Calculated properties

compound, space group, functional, remark, result
tetragonal K2CdGeS4, "I-4, #82", SCAN, -, volume 26.7 Å3/atom
orthorhombic Pd2Pt3Ag4, "Fmm2, #42", optB88-vdW, doubtful: it includes the strain energy of another functional's geometry, "energy of mixing ΔE_mix (reference states: Pd5Ag4 and Pt5Ag4, both in space group I4/mmm) 2.594 meV/atom"